Computed values

Within r²SCAN, U3Si2C2 in I4/mmm is found to have an average Bader volume of U of 19.2 Å3, an average Bader volume of Si of 17.2 Å3 and an average Bader volume of C of 13.5 Å3.
Pd<sub>3</sub>Au in I4/mmm, tetragonal was studied in r²SCAN, where its interband contribution to ε<sub>2</sub> at 0.5 eV equals 157, its interband contribution to ε<sub>2</sub> at 0.75 eV equals 66, its interband contribution to ε<sub>2</sub> at 1 eV equals 44, its interband contribution to ε<sub>2</sub> at 1.25 eV equals 34, its interband contribution to ε<sub>2</sub> at 1.5 eV equals 27 and its interband contribution to ε<sub>2</sub> at 2 eV equals 17.